At the PBEsol level, K₂BaSnI₆ in R3 (external pressure of 2 GPa) (remark: doubtful) shows an electron effective mass of 1.50 m_e.